crystal, theory, remark, result
Cmc2₁ Bi₂GeO₅(100) covered by P4/nmm SnO(001), r2SCAN+rVV10, -, work of separation 0.483 J/m^2; shortest distance across the interface 3.00 Å; interfacial dipole shift -0.555 eV
Pm3̄m LaAlO₃(110) on top of R3m GeTe(112̄0), r2SCAN+rVV10 with HSE06 band edges, -, hole barrier from LaAlO₃ into GeTe -3.46 eV; electron barrier from GeTe into LaAlO₃ 0.702 eV
Pnma GeSe(100) on Pnma MgB4(100), r2SCAN+rVV10 with HSE06 band edges, -, hole barrier from GeSe into MgB₄ -1.35 eV; electron barrier from MgB₄ into GeSe -0.693 eV
"Pnma LaGaO₃(001) on top of Pnnm CaBr₂(010), fit 2", r2SCAN+rVV10 with HSE06 band edges, -, hole barrier from LaGaO₃ into CaBr₂ -0.617 eV; electron barrier from CaBr₂ into LaGaO₃ -0.998 eV
Cmcm BaZnOS(010) covered by P6₃/mmc Ti₂AlC(0001), r2SCAN+rVV10, this method failed a lab check: work of separation, work of separation 1.89 J/m^2
Pm3̄m ZrRu(111) covered by P6₃/mmc Ti₂AlC(0001), r2SCAN+rVV10, -, work of separation 4.57 J/m^2; shortest distance across the interface 2.37 Å; work function of Ti₂AlC minus that of ZrRu 0.698 eV
Aea2 Si₂CN₄(100) covered by I4/mmm Sr₄P₂O(001), r2SCAN+rVV10, -, work of separation 1.29 J/m^2; shortest distance across the interface 2.27 Å; interfacial dipole shift -1.63 eV
P6₃/mmc MoTe₂(0001) covered by P6₃/mmc K₃P(0001), r2SCAN+rVV10, -, work of separation 0.439 J/m^2; shortest distance across the interface 3.49 Å; interfacial dipole shift -2.32 eV
P6/mmm ZrB2(10-11) on R-3m BaTiF6(01-12), r2SCAN+rVV10, -, shortest distance across the interface 1.50 Å; interfacial dipole shift -0.0605 eV
bilayer PdAsSe, r2SCAN+rVV10, this method failed a lab check: work of separation, work of separation 0.448 J/m^2
P4/mmm CoPt(100)/P2₁/m PbTi₃O₇(100), r2SCAN+rVV10 with HSE06 band edges, this method failed a lab check: a barrier's change between two metals on one substrate, electron barrier height 0.645 eV; hole barrier height 2.64 eV
"junction between In₀.₁₂₅Al₀.₀₆₂₅Ga₀.₈₁₂₅As and Al₀.₇₅Ga₀.₂₅As₀.₇₅Sb₀.₂₅, (001) orientation, at the in-plane lattice constant of GaAs", HSE06 with spin–orbit coupling, -, electron barrier from In₀.₁₂₅Al₀.₀₆₂₅Ga₀.₈₁₂₅As into Al₀.₇₅Ga₀.₂₅As₀.₇₅Sb₀.₂₅ 0.260 eV; hole barrier from In₀.₁₂₅Al₀.₀₆₂₅Ga₀.₈₁₂₅As into Al₀.₇₅Ga₀.₂₅As₀.₇₅Sb₀.₂₅ -0.0127 eV; calculated energy gap of In₀.₁₂₅Al₀.₀₆₂₅Ga₀.₈₁₂₅As 1.19 eV; calculated energy gap of Al₀.₇₅Ga₀.₂₅As₀.₇₅Sb₀.₂₅ 1.44 eV